DFT results

Sc$_{4}$Y$_{2}$C$_{3}$S$_{3}$ (C2/c) by r2SCAN shifted to the HSE06 gap => long-wavelength refractive index 3.35, high-frequency dielectric constant 11.2, optical constant n at 589 nm 3.52, optical birefringence (λ → ∞) 0.314, birefringence (λ = 589 nm) 0.366, optical absorption edge at 1 μm⁻¹ (direct transitions only) 1.13 eV
Ca2Te3O8 (P-1) by r2SCAN shifted to the HSE06 gap => long-wavelength refractive index 1.96, high-frequency dielectric constant 3.82, optical constant n at 589 nm 2.01, optical birefringence (λ → ∞) 0.157, birefringence (λ = 589 nm) 0.178, ν$_{d}$ 25
TiFe$_{2}$Ba$_{3}$O$_{9}$ (P$\bar{3}$m1) by r2SCAN+U shifted to the HSE06 gap => long-wavelength refractive index 2.59, high-frequency dielectric constant 6.70, optical constant n at 589 nm 4.05, optical birefringence (λ → ∞) 0.059, birefringence (λ = 589 nm) 0.031, optical absorption edge at 1 μm⁻¹ (direct transitions only) 1.75 eV
Li$_{2}$PoBr$_{6}$ (P$\bar{3}$1m) by r2SCAN+rVV10 shifted to the HSE06 gap => long-wavelength refractive index 2.25, high-frequency dielectric constant 5.08, optical constant n at 589 nm 2.42, optical birefringence (λ → ∞) 0.069, birefringence (λ = 589 nm) 0.085, ν$_{d}$ 9.4
AlGaSe$_{3}$ (Cmc2$_{1}$) by r2SCAN+rVV10 shifted to the HSE06 gap => long-wavelength refractive index 2.65, high-frequency dielectric constant 7.00, optical constant n at 589 nm 2.83, optical birefringence (λ → ∞) 0.218, birefringence (λ = 589 nm) 0.265, optical absorption edge at 1 μm⁻¹ (direct transitions only) 2.92 eV
CsLiCaCl4 (P21/m) by r2SCAN+rVV10 shifted to the HSE06 gap => long-wavelength refractive index 1.66, high-frequency dielectric constant 2.76, optical constant n at 589 nm 1.68, optical birefringence (λ → ∞) 0.024, birefringence (λ = 589 nm) 0.025, ν$_{d}$ 48
AgP$_{4}$N$_{7}$ (Pmn2$_{1}$) by r2SCAN shifted to the HSE06 gap => long-wavelength refractive index 2.03, high-frequency dielectric constant 4.11, optical constant n at 589 nm 2.06, optical birefringence (λ → ∞) 0.043, birefringence (λ = 589 nm) 0.046, ν$_{d}$ 41
Rb2KRhF6 (I4/m) by r2SCAN shifted to the HSE06 gap => long-wavelength refractive index 1.51, high-frequency dielectric constant 2.27, optical constant n at 589 nm 1.52, optical birefringence (λ → ∞) 0.002, birefringence (λ = 589 nm) 0.002, ν$_{d}$ 69